Within r²SCAN+rVV10, trigonal Rb2LiIrCl6 (space group No. 164) is found to have a nearest neighbours (Ir–Cl) of 2.36 Å, a nearest neighbours (Li–Cl) of 2.50 Å and a nearest neighbours (Rb–Cl) of 3.45 Å. Within DFT-r2SCAN, orthorhombic ordered ScAs0.75P0.25 (space group No. 65) is found to have an interband ε2 (0.5 eV) of 3.4, an interband ε2 (0.75 eV) of 0.61, an interband ε2 (1 eV) of 4.1, an interband ε2 (1.25 eV) of 16, an interband ε2 (1.5 eV) of 16 and an interband ε2 (2 eV) of 14.